- tetragonal AgMgBa [I4/mmm, no. 139], (100) slab, 9.4 Å film: DFT (PBEsol) work function 2.74 eV
- rhombohedral Al₇Ag₂Y₃ [R3̄m, no. 166]: DFT-LDA (remark: doubtful: it includes the strain energy of another functional's geometry) energy of formation -0.51 eV/atom
- InAlSb2 [R3m], (11-20) surface, 11.2 Å film: r2SCAN+rVV10 calculated smallest direct gap 0.989 eV
- trigonal Al₂Nb₅TiC₄ [P3m1, no. 156], tin substituting for niobium (site 2 of 5), 1 in 20: vdW-DF-cx density of states within about 0.4 eV of the Fermi level 0.350 states/eV per atom
- monoclinic ordered Ca₂CdAs₀.₅P₀.₅Sb [Cm, no. 8]: r2SCAN meta-GGA density 4.423 g/cm³, mean distance to the nearest neighbour 2.818 Å, lattice constant a 16.45 Å, lattice constant b 4.405 Å, lattice constant c 7.615 Å, β of the conventional cell 90.14 °
- tetragonal AlV₂ [I4/mmm, no. 139]: r2SCAN meta-GGA density of states within about 0.4 eV of the Fermi level 0.891 states/eV per atom
- 1T-ZrTe2 [P-3m1], Cu substituting for Zr, 1 in 9: rVV10 density of states within about 0.4 eV of the Fermi level 0.401 states/eV per atom
- 2H-TaS2 [P63/mmc], Mg substituting for Ta, 1 in 8: r2SCAN+D3(BJ) substitution energy 2.06 eV
- orthorhombic ordered LaPd₂Ga₁.₅Al₀.₅ [C222, no. 21], nickel substituting for palladium (site 1 of 3), 1 in 12: r2SCAN meta-GGA density of states within about 0.4 eV of the Fermi level 0.630 states/eV per atom
- CdHg6ZnS8 [P-42m], neutral Zn-on-Hg antisite (site 3 of 3), 32-atom cell: HISS calculated widest gap near the Fermi level 1.386 eV, calculated gap between filled and empty levels 1.386 eV
- Cu2ZnSnS4 [I-4], As substituting for Cu (site 1 of 2), 1 in 8: PBEsol0 (remark: doubtful) calculated widest gap near the Fermi level 1.666 eV, calculated gap between filled and empty levels 1.666 eV
- orthorhombic ordered Sn₀.₅Ge₀.₅S₀.₅Se₀.₅ [Pmmn, no. 59], (100) slab, 8.0 Å film: DFT-LDA calculated band gap 0.71 eV
- trigonal Sn₂AuZr₆ [P31m, no. 157], neutral antisite gold on the zirconium sublattice (13-fold site), 27-atom cell: HSE06 hybrid DFT density of states within about 0.4 eV of the Fermi level 0.673 states/eV per atom
- FeCoAl2 [P4/mmm], neutral Al vacancy, under +2.25% of biaxial strain in the (001) plane, 32-atom cell: PBEsol+DMFT largest lasting moment of a d shell in the paramagnet 1.307 μB, largest instantaneous moment of a d shell 2.046 μB
- Cs3RbBr4F4 [Amm2]: HSE06 hybrid DFT volume 30.8 Å³/atom
- CrB-type YGe [Cmcm], (100) surface, 4.2 Å film: DFT (PBEsol) work function 3.70 eV